DFT results

* RaCaFe₄O₇ (Cc, monoclinic): r²SCAN+U shear modulus G 34 GPa, modulus of elasticity in tension 91 GPa
* Ta₃BeB₃ (Imm2, orthorhombic): DFT-r2SCAN shear modulus G 230 GPa, modulus of elasticity in tension 542 GPa
* Sr3N2 (P-3m1): DFT-r2SCAN shear modulus G 11 GPa, modulus of elasticity in tension 28 GPa
* ZrSeS (P3m1, trigonal): r²SCAN+rVV10 shear modulus G 24 GPa, modulus of elasticity in tension 60 GPa